Calculated properties

According to DFT (PBEsol), IrPtGe2 [Pmn21, #31] (at 3 GPa) has a N(E) within ~0.2 eV of E_F of 0.147 states/eV per atom.